Calculated properties

Formula	Symmetry	Method	Result
IrSbSe$_4$	C2/m, monoclinic	r2SCAN+rVV10 shifted to the HSE06 gap	index of refraction at 589 nm along a principal axis tilted 15° from a 3.17; index of refraction at 589 nm for light polarized 13° from the c-axis 4.89; n (E ∥ b, λ = 589 nm) 4.62
ordered Rb1.5Li0.5CeS3	#12	r2SCAN+rVV10 shifted to the HSE06 gap	refractive index n for 589 nm light polarised normal to (001) 2.29; n (E ∥ b, λ = 589 nm) 2.60; real part of the refractive index for E ∥ a at 589 nm 2.60
SnLaF$_7$	P2$_1$, monoclinic	r2SCAN shifted to the HSE06 gap	index of refraction at 589 nm along a principal axis tilted 22° from a 1.45; n (E ∥ b, λ = 589 nm) 1.46; index of refraction at 589 nm for light polarized 34° from the c-axis 1.47
defect chalcopyrite HgGa2Te4	I-4	r2SCAN+rVV10 shifted to the HSE06 gap	n$_{⊥c}$ (λ = 589 nm) 3.76; refractive index n$_c$ at 589 nm 3.87
Sr3Fe3SbSi2O14	P321	r2SCAN+U shifted to the HSE06 gap	n$_{⊥c}$ (λ = 589 nm) 1.83; refractive index n$_c$ at 589 nm 1.87
PuHgO$_4$	P2$_1$/c, monoclinic	r2SCAN shifted to the HSE06 gap	index of refraction at 589 nm for light polarized 30° from the c-axis 2.05; n (E ∥ b, λ = 589 nm) 2.23; index of refraction at 589 nm along a principal axis tilted 52° from a 2.56
MoMnLaCaO$_6$	Pc, monoclinic	r2SCAN+U shifted to the HSE06 gap	refractive index at 589 nm approximately along c* 2.46; index of refraction at 589 nm along a principal axis tilted 7° from a 2.58; n (E ∥ b, λ = 589 nm) 2.64
Zr2ON2	P1	r2SCAN shifted to the HSE06 gap	index of refraction at 589 nm for light polarized 4° from the c-axis 2.67; index of refraction at 589 nm along a principal axis tilted 28° from a 2.68; principal refractive index at 589 nm (56° from b) 2.69
UO$_8$H$_7$P$_3$	P2$_1$2$_1$2$_1$, orthorhombic	r2SCAN shifted to the HSE06 gap	real part of the refractive index for E ∥ a at 589 nm 1.66; n (E ∥ b, λ = 589 nm) 1.72; refractive index n$_c$ at 589 nm 1.68
stannite-type copper zinc silicon selenide	-	r2SCAN shifted to the HSE06 gap	n$_{⊥c}$ (λ = 589 nm) 2.95; refractive index n$_c$ at 589 nm 3.19
Sm$_2$LaK$_3$S$_6$	C2/m, monoclinic	r2SCAN+rVV10 shifted to the HSE06 gap	refractive index n for 589 nm light polarised normal to (001) 2.17; real part of the refractive index for E ∥ a at 589 nm 2.31; n (E ∥ b, λ = 589 nm) 2.31
MgSO$_3$ (magnesium sulfite)	P2$_1$/c, monoclinic	r2SCAN shifted to the HSE06 gap	index of refraction at 589 nm for light polarized 3° from the c-axis 1.66; n (E ∥ b, λ = 589 nm) 1.67; refractive index at 589 nm for light polarized almost perpendicular to the bc plane 1.74